Calculated properties

At the PBE level, zinc-site silver (AgZn) (next to 4 S) in Cd₃Zn₃S₄Se₂ [P3m1] (1/9 substitution) shows a lattice constant a of 4.090 Å, a lattice constant c of 20.21 Å, a mean distance from the doped site to its 4 nearest neighbours of 2.570 Å and a change in volume per atom of 0.633 %.
According to PBE, a (110) slab of sodium selenide (Na₂Se) (approximately 10 Å thick) has a lattice constant a of 4.835 Å, a lattice constant b of 6.837 Å, a mean distance to the nearest neighbour of 2.894 Å and a height between the outermost atoms of 7.103 Å.
At the r²SCAN+D3(BJ) level, sulfur-site antimony (SbS) (next to 3 Mo) in TiMoS₂Te₂ [P3m1] (1/8 substitution) shows a lattice constant a of 3.472 Å, a lattice constant c of 12.98 Å, a mean distance from the doped site to its 3 nearest neighbours of 2.731 Å and a change in volume per atom of 1.872 %.
According to LDA, Sn substituting for Si (10-fold site) in CoNiSi4 [R-3m] (1 in 16) has a lattice constant a of 3.793 Å, a lattice constant c of 18.61 Å, a mean distance from the doped site to its 10 nearest neighbours of 2.597 Å and a change in volume per atom of 3.383 %.
According to PBEsol, a (010) slab of TaW (~9 Å thick ({110} of the parent cubic lattice)) has a lattice constant a of 3.206 Å, a lattice constant b of 4.508 Å, a mean distance to the nearest neighbour of 2.721 Å and a height between the outermost atoms of 6.889 Å.
According to PBE, ScGaN₂ [R3̄m] (+1% in-plane biaxial strain, (0001)-oriented (pseudocubic {111})) has a lattice constant a of 3.173 Å and a lattice constant c of 14.88 Å.
At the r2SCAN level, Ga substituting for In (site 2 of 6) in In6AlAs7 [P1] (1 in 12) shows a lattice constant a of 4.253 Å, a lattice constant b of 9.499 Å, a lattice constant c of 10.40 Å, a mean distance from the doped site to its 4 nearest neighbours of 2.488 Å and a change in volume per atom of -1.565 %.
At the PBEsol level, gallium-site tin (SnGa) in In₂GaP₂As [Imm2] (1/5 substitution) shows a lattice constant a of 4.147 Å, a lattice constant b of 4.130 Å, a lattice constant c of 17.53 Å, a mean distance from the doped site to its 4 nearest neighbours of 2.639 Å and a change in volume per atom of 2.508 %.
At the PBE+D3(BJ) level, SnSSe [Cm] shows a lattice constant a of 13.52 Å, a lattice constant b of 3.753 Å and a lattice constant c of 8.748 Å.
At the PBE+D3(BJ) level, 1T-titanium diselenide ((0001) biaxial strain, ε∥ = -3.6%) shows a lattice constant a of 3.357 Å and a lattice constant c of 5.999 Å. Experimentally, unstrained TiSe2 (P-3m1) has a = 3.528, c = 6.003 Å.
At the rev-vdW-DF2 level, nitrogen at a substitutional site (NC) (site 1 of 2) in graphite (carbon) [P6₃/mmc] (dopant: N, 6.25%) shows a lattice constant a of 2.456 Å, a lattice constant c of 6.563 Å, a mean distance from the doped site to its 3 nearest neighbours of 1.416 Å and a change in volume per atom of -1.898 %.
At the PBEsol level, TaWN₂ [Pmm2] shows a lattice constant a of 2.863 Å, a lattice constant b of 2.888 Å and a lattice constant c of 4.998 Å.
At the PBE level, a (100) film of IrO2 (about 9 Å thick) shows a lattice constant a of 3.182 Å, a lattice constant b of 4.527 Å, a mean distance to the nearest neighbour of 1.963 Å and a height between the outermost atoms of 8.772 Å.
According to PBEsol, magnesium-site aluminum (AlMg) in MgCdSSe [P3m1] (1/9 substitution) has a lattice constant a of 4.178 Å, a lattice constant c of 6.758 Å, a mean distance from the doped site to its 4 nearest neighbours of 2.393 Å and a change in volume per atom of 0.450 %.
At the PBE+D3(BJ) level, niobium-site tantalum (TaNb) in NbWS₂Te₂ [P3m1] (dopant: Ta, 11.1%) (remark: doubtful: the cells may differ in a second way, such as a distortion that only some of them made, so their differences needn't come from the stated change) shows a lattice constant a of 3.393 Å, a lattice constant c of 12.92 Å, a mean distance from the doped site to its 3 nearest neighbours of 2.409 Å and a change in volume per atom of 0.142 %.
According to PBE, oxygen-site nitrogen (NO) (next to 1 La and 2 Y) in lanthanum yttrium oxide (LaYO₃) [Cm] (dopant: N, 5.56%) has a lattice constant a of 13.71 Å, a lattice constant b of 3.789 Å, a lattice constant c of 9.178 Å, a mean distance from the doped site to its 3 nearest neighbours of 2.360 Å and a change in volume per atom of 0.745 %.
At the r2SCAN level, nitrogen-site oxygen (ON) (next to 3 Si) in Ge₃Si₃N₈ [R3] (1/16 substitution) shows a lattice constant a of 9.432 Å, a lattice constant c of 5.765 Å, a mean distance from the doped site to its 3 nearest neighbours of 1.882 Å and a change in volume per atom of 1.736 %.
At the PBEsol level, CdHgTe₂ [R3m] shows a lattice constant a of 4.604 Å and a lattice constant c of 45.01 Å.
According to r²SCAN+D3(BJ), I substituting for S (site 2 of 6) in Sn2S3Se [P3m1] (5.56% I) has a lattice constant a of 3.724 Å, a lattice constant c of 24.43 Å, a mean distance from the doped site to its 3 nearest neighbours of 3.035 Å and a change in volume per atom of 2.897 %.
According to PBEsol, a free-standing 2D crystal of GeSb₂STe₃ has a lattice constant a of 4.099 Å and a height between the outermost atoms of 10.43 Å.
According to PBE, zinc silicon nitride (ZnSiN₂) [P3m1] has a lattice constant a of 3.073 Å, a lattice constant c of 5.271 Å, a density of 4.681 g/cm³, a mean distance to the nearest neighbour of 1.792 Å and a shortest distance between two atoms of 1.658 Å.
At the PBEsol level, Pt3CuAl8 [Cmmm] shows a lattice constant a of 8.306 Å, a lattice constant b of 11.74 Å and a lattice constant c of 4.142 Å.
According to r²SCAN+D3(BJ), sulfur-site arsenic (AsS) (next to 3 Mo) in TiMoS₂Se₂ [P3m1] (dopant: As, 12.5%) has a lattice constant a of 3.337 Å, a lattice constant c of 12.32 Å, a mean distance from the doped site to its 3 nearest neighbours of 2.527 Å and a change in volume per atom of 0.090 %.
According to PBEsol, phosphorus-site carbon (CP) (site 1 of 2) in GaAlP₂ [Pmc2₁] (1/16 substitution) has a lattice constant a of 3.795 Å, a lattice constant b of 6.587 Å, a lattice constant c of 6.284 Å, a mean distance from the doped site to its 4 nearest neighbours of 1.997 Å and a change in volume per atom of -3.260 %.